GGA-PBEsol predicts that trigonal Sc3C2 (space group P-3m1, no. 164) (under an applied pressure of 10 GPa) has a lowest optical phonon at the zone centre (negative if imaginary) of 187.4 cm⁻¹. GGA-PBEsol gives rhombohedral CoPt2NiSi2 (space group R3m, no. 160) ((0001)-plane biaxial strain: -0.75%) a lowest optical phonon at the zone centre (negative if imaginary) of 107.0 cm⁻¹. GGA-PBEsol gives scheelite LaNbO4 ((001)-plane biaxial strain: -0.8%) a lowest optical phonon at the zone centre (negative if imaginary) of 71.78 cm⁻¹, a mean electronic relative permittivity of 4.780, a long-wavelength refractive index (mean over directions) of 2.186 and a birefringence (extraordinary less ordinary index) of -0.043. Measurements on unstrained LaNbO4 (fergusonite, C2/c) find a refractive index of 2.077 (single crystal, least principal value). r²SCAN predicts that cubic CoAl7 (space group Fm-3m, no. 225) (at the lattice parameters of CoPd7) has a lowest optical phonon at the zone centre (negative if imaginary) of 101.6 cm⁻¹. HSE predicts that AgAu2PSe4 (space group I222) (at 1.5 GPa) has a lowest optical phonon at the zone centre (negative if imaginary) of -36.51 cm⁻¹. GGA-PBEsol gives orthorhombic TaW3 (space group Immm, no. 71) a lowest optical phonon at the zone centre (negative if imaginary) of 147.1 cm⁻¹, an electron-phonon coupling constant λ of 0.165 and an electrons' mean free path at 300 K of 27.94 nm. AM05 gives cubic BaSrGa (space group F-43m, no. 216) a lowest optical phonon at the zone centre (negative if imaginary) of 90.64 cm⁻¹. HSE predicts that tetragonal ScRhPt2 (space group P4/mmm, no. 123) (-1% [100] uniaxial strain) has a lowest optical phonon at the zone centre (negative if imaginary) of 121.1 cm⁻¹.